compound	system	method	remark	activation barrier from the adsorbed state [eV]	transition-state energy relative to the separated reactants [eV]	activation energy of the reverse reaction [eV]	E_a,overall (largest energy increase from any state to a later one) [eV]
SiO2(101) surface (α-cristobalite) bearing 4.9 OH/nm² as single silanols	reaction O-SiMe2(OMe)* + O3 → O-SiMe(OMe)(OOOMe)* (oxidant's insertion; following O-H* + SiMe2(OMe)2 → O-SiMe2(OMe)* + MeOH; the grafted Si is bonded to one O of the surface), 1.63 nm² slab cell	RPBE//r²SCAN+rVV10	not checked against measurements; a lower path may exist; one determinant describes ozone poorly	1.14	1.23	3.34	1.23